Computed values

r2SCAN with spin–orbit coupling gives TiOsP [P-62m] (r2SCAN structure) a specific Sharvin conductance, (0001) plane of 0.638 ×10¹⁵ S/m², a specific Sharvin conductance, (10-10) plane of 0.276 ×10¹⁵ S/m², a specific Sharvin conductance, (11-20) plane of 0.269 ×10¹⁵ S/m² and a specific Sharvin conductance, (10-11) plane of 0.551 ×10¹⁵ S/m².